DFT results

compound  system  functional  remark  quadrupole coupling C_Q of ⁶⁷Zn [MHz]
amorphous In-Ga-Zn oxide (In:Ga:Zn = 4:2:3)  Zn atom (bonded to 4 O at 1.89 to 2.11 Å), defect-free, quenched sample 5  r2SCAN with semicore states  such values missed their lab check; a learned potential made the glass  -22.8